Computed values

rock-salt lithium iodide by r2SCAN+rVV10 => magnetic moment per atom 0.00 μB per atom
Y3CuGeO7 (P63, no. 173) by r²SCAN => magnetic moment per atom 0.00 μB per atom
Ca3LaBi2 (I4mm, no. 107) by r2SCAN+rVV10 (remark: the magnetic order is undecided) => magnetic moment per atom 0.12 μB per atom
K2PdSe2 (Immm, no. 71) by optB86b-vdW => magnetic moment per atom 0.00 μB per atom
LiPtAl2 (Fm-3m) by r²SCAN => magnetic moment per atom 0.00 μB per atom
GeSbTe3 (R-3) by r2SCAN+D4 => magnetic moment per atom 0.00 μB per atom
Li2SnAs2 (Cmc21, no. 36) by r²SCAN => magnetic moment per atom 0.00 μB per atom
La13Sc11O36 (P-1, no. 2) by r²SCAN => magnetic moment per atom 0.00 μB per atom